DFT results

InIr4Sc5 (P4/mmm, tetragonal); r²SCAN; occupation n_3d per Sc atom: 1.9; DOS-weighted average of E − EF over occupied Sc 3d states: -2.79 eV; occupation n_5d per Ir atom: 8.1; DOS-weighted average of E − EF over occupied Ir 5d states: -3.09 eV; occupation n_5s per In atom: 1.2; DOS-weighted average of E − EF over occupied In 5s states: -5.79 eV
Ca4NaF10 (C2/m, monoclinic); r²SCAN; μ_0M_s: 0.059 T
Ga2Cu2PdNiZr2 (P-4m2, tetragonal); r²SCAN (remark: metallic, and in good metals electrons carry most of the heat); Pugh ratio (K/G): 4.45; vl: 4.84 km/s; transverse elastic wave velocity vt: 2.01 km/s; mean sound speed: 2.28 km/s; TD: 275 K; amorphous limit of the lattice thermal conductivity: 0.81 W m-1 K-1
Ca(SH)I (P63mc); r2SCAN+rVV10; ΔEf: -1.36 eV/atom
CoWP2 (P63/mmc, hexagonal); r²SCAN; ε1 at 633 nm: 6.4; Im(ε) at 633 nm: 20
Ru5V4Nb (P4/mmm, tetragonal); r²SCAN; electric field gradient Vzz at Nb: -2.54 ×10²¹ V/m²; asymmetry parameter η of the Nb EFG tensor: 0.00; abs(CQ) for Nb: 19.7 MHz; highest ν_NQR(Nb): 3.28 MHz
Zr2HfSe4 (C2/m, monoclinic); r²SCAN; bandgap calculated with spin–orbit coupling (SOC): 0.00 eV
AuMgAs (P63mc, hexagonal); HSE06; theoretical band-gap energy: 0.00 eV